First-principles data

Calculations on Ga$_{Pb}$ in Br$_{2}$Cl$_{2}$In$_{2}$Pb [P$\bar{1}$] (substitution level 1/5) with rVV10 yield a calculated widest DOS gap near the Fermi level E$_{F}$ of 0.870 eV and a calculated ε(lowest unoccupied) − ε(highest occupied) of 0.000 eV.
Calculations on Sn$_{Ge}$ (4-fold site) in Ca$_{2}$Ge$_{2}$Pt [C2/m] (substitution level 1/12) with hybrid DFT (HSE06) yield a ΔE$_{sub}$ of 0.04 eV.
Calculations on Sb$_{Te}$ (site 1 of 4) in Cd$_{4}$STe$_{4}$Zn [R3m] (substitution level 1/16) with DFT (PBEsol) (remark: doubtful: the moment doesn't fit the electron count, so bands are partly filled on this k-mesh) yield a total spin magnetic moment of the cell of 0.556 μ_B and a largest atomic spin magnetic moment of 0.128 μ_B.
With SOGGA, we obtain for a neutral V vacancy (site 1 of 2) in V3GaN [Cmcm] (30-atom cell, from the pure elements) (remark: doubtful: it includes the strain energy of another functional's geometry) an E$_{form}$ of 2.58 eV.
Calculations on the chalcopyrite CdSb$_{2}$Si(110) surface (slab thickness = 4.5 Å) with hybrid DFT (HSE06) yield a surface formation energy of 0.42 J/m^2.
Calculations on the GaTi$_{3}$(100) surface [Pmmn] (slab thickness = 9.2 Å) with PET-OMat-S (machine-learned potential) yield a surface formation energy of 1.66 J/m^2.
Calculations on the Pb$_{5}$SSe$_{2}$Te$_{2}$(100) surface [I4mm] (slab thickness = 9.3 Å) with DFT (PBEsol) yield a calculated E$_{gap}$ of 0.61 eV.
With DFT (PBEsol), we obtain for VCr8 [I4/mmm] a V/N of 11.3 Å³/atom.